Calculated properties

compound  space group  method  ΔE vs. FCC [meV/atom]
Ag  Im-3m  PET-MAD-S 1.6 (machine-learned potential)  35.91